Calculated properties

PdNi [P-6m2], +1.5% biaxial strain in the (10-10) plane, other dimensions held; LDA; electronic density of states near the Fermi level (within about 0.2 eV): 2.124 states/eV per atom; avg. Fermi velocity vF: 1.889 10⁵ m/s; DOS spin polarization near EF: -81.20 %; maximum atom-resolved spin moment: 0.834 μB
C3Si [No. 115]; GW (G0W0 from PBE); theoretical Eg: 2.31 eV